PBE0-D3(BJ) run on gaseous MoCl5(PMe3) finished: shortest Mo-Cl distance (centre to ligand) = 2.246 Å, longest Mo-Cl distance (centre to ligand) = 2.334 Å, Mo-P distance (centre to ligand) = 2.605 Å, intrinsic atomic orbital charge on the central Mo = 1.15 e, Bader charge on the central Mo = 2.05 e
LDA + Landauer transport run on Co impurity in a Σ7 [-111](321) symmetric tilt boundary of FCC Rh, substitutional solute on the Rh site, 1.23 atoms nm⁻² (remark: the same calculation in r2SCAN missed its lab check on pure metals' clean boundaries; what a magnetic solute adds depends strongly on the functional; may not be converged) finished: specific resistance of one spin channel alone (spin up) = 0.981 fΩ m², specific resistance of one spin channel alone (spin down) = 1.03 fΩ m²